First-principles data

| Formula | Space group | Method | Bulk modulus [GPa] |
|---|---|---|---|
| Ca2 O12 Sr1 Y6 | P-6 | r2SCAN | 121 |
| O6 Sc2 Sr3 | I4/mmm | r2SCAN | 113 |
| orthorhombic perovskite BaHfS$_3$ | - | r2SCAN+rVV10 | 82 |
| CaTiTeO6 | P312 | r2SCAN | 111 |
| Ac1 Bi1 Li1 | P-6m2 | PBEsol | 46 |
| Al3 La1 Y1 Zn1 | R3m | r2SCAN | 73 |
| Ir1 N3 Sr3 | P6$_3$/m | r2SCAN | 74 |
| PrAlO3 | R-3c | r2SCAN | 206 |
| Ag1 Cu1 Ga2 S2 Te2 | C2 | r2SCAN+rVV10 | 63 |
| Cu1 La1 Si3 Sr1 | Fmmm | r2SCAN | 79 |
| Er1 Ge1 H1 | Cmcm | r2SCAN+rVV10 | 94 |
| Ga2Al2Sb2O9 | Pbam | r2SCAN+U | 120 |
| Mo4 O15 Y2 | P2$_1$/c | r2SCAN | 47 |
| ScCrTeO6 | P-31c | r2SCAN | 179 |
| Ba1 Pt1 Sr1 Zn1 | Amm2 | r2SCAN | 32 |
| Ge1 Hf1 Ni1 | Pnma | PBEsol | 175 |
| Fe1 Ge3 Y3 | C2/m | r2SCAN | 85 |
| Ba1 Pd2 Sn1 | Pmmn | r2SCAN+rVV10 | 56 |
| La3 S2 Te1 | P-3m1 | r2SCAN+rVV10 | 76 |
| Al2 Cu2 Nb1 Ta1 | Amm2 | r2SCAN | 177 |
| As1 B1 Ca3 O3 | P6$_3$/mmc | r2SCAN | 70 |
| Co2 Dy3 Ge4 | C2/m | r2SCAN | 100 |
| Ga3 Sc4 Zn1 | R-3m | r2SCAN | 84 |
| Ba1 O4 Ru1 | I4$_1$/a | r2SCAN | 64 |